Calculated properties

vdW-DF-C09 run on ordered AlP0.5As0.5 (P-6m2, #187), Ge substitutional on As (Ge_As), substitution level 1/9 (remark: doubtful: it includes the strain energy of another functional's geometry) finished: energy of substitution = 1.02 eV
r2SCAN run on SnZnAg2S4 (I-42m, #121), Ti substitutional on Sn (Ti_Sn), substitution level 1/4 finished: energy of substitution = -2.65 eV
r2SCAN run on RuCoNiAl3 (P3m1), Si substituting for Al (next to 6 Al, 3 Co, 2 Ni and 3 Ru), 1 in 18 finished: energy of substitution = 0.40 eV
MS1 run on Al2Ti3HfC2 (P3m1, #156), Zr substitutional on Ti (Zr_Ti) (site 3 of 3), substitution level 1/12 finished: energy of substitution = 0.21 eV
PET-OMat-S (machine-learned potential) run on SnNbTi2 (P4_2/mmc, #131), Ge substitutional on Sn (Ge_Sn), substitution level 1/8 finished: energy of substitution = -0.35 eV
r2SCAN+SOC run on Zn3AuRhIrZr3 (P3, #143), Li substitutional on Zn (Li_Zn), substitution level 1/9 (remark: doubtful: it includes the strain energy of another functional's geometry) finished: energy of substitution = 0.50 eV
optB88-vdW run on Sc2SrO4 (Cmcm, #63), Bi substitutional on Sc (Bi_Sc), substitution level 1/12 finished: energy of substitution = 7.04 eV
rVV10 run on 1T-VS2 (P-3m1, #164), Ta substitutional on vanadium (Ta_V), substitution level 1/9 finished: energy of substitution = -0.59 eV